DFT results

crystal & space group & measured & method & E_f [eV per atom] \\
\hline
CsH & Fd-3m, No. 227 & CsH (NaCl type, Fm-3m): formation enthalpy -11.92 kcal/mol & r2SCAN & 0.18 \\
GeSbI2 & P3m1 & - & r²SCAN+rVV10 & -0.21 \\
Hf2Se3S & P-3m1, No. 164 & - & r²SCAN+rVV10 & -1.61 \\
CrPd & Cmcm, No. 63 & - & PBE & 0.09 \\